Computed values

r²SCAN gives SrAg3In in Cm, #8 a minimum Ag–Ag interatomic distance of 2.77 angstrom, a minimum Ag–In interatomic distance of 2.77 angstrom and a minimum Sr–Ag interatomic distance of 3.25 angstrom.
r²SCAN gives Zr4NbAl3 in C2/m a minimum Al–Al interatomic distance of 2.62 angstrom, a minimum Zr–Zr interatomic distance of 2.64 angstrom, a minimum Nb–Al interatomic distance of 2.81 angstrom and a minimum Zr–Al interatomic distance of 2.83 angstrom.
r²SCAN+U gives BaPu2Cl8 in Cm a minimum Pu–Cl interatomic distance of 2.83 angstrom and a minimum Ba–Cl interatomic distance of 3.17 angstrom.
r²SCAN gives Ce2ON in R-3m, #166 a minimum Ce–N interatomic distance of 2.51 angstrom and a minimum Ce–O interatomic distance of 2.54 angstrom.
r²SCAN gives Ti6ZnTe2 in P-62m, #189 a minimum Ti–Zn interatomic distance of 2.51 angstrom and a minimum Ti–Te interatomic distance of 2.76 angstrom.
r²SCAN+U predicts that Rb3CeAc2O6 in C2/m has a minimum Ce–O interatomic distance of 2.45 angstrom, a minimum Ac–O interatomic distance of 2.55 angstrom and a minimum Rb–O interatomic distance of 2.97 angstrom.
r²SCAN predicts that Cs4PoO5 in I4 has a minimum Po–O interatomic distance of 1.97 angstrom and a minimum Cs–O interatomic distance of 2.96 angstrom.
r²SCAN predicts that MgZrTi in Cmcm, #63 has a minimum Ti–Ti interatomic distance of 2.96 angstrom, a minimum Mg–Mg interatomic distance of 2.97 angstrom and a minimum Zr–Ti interatomic distance of 2.97 angstrom.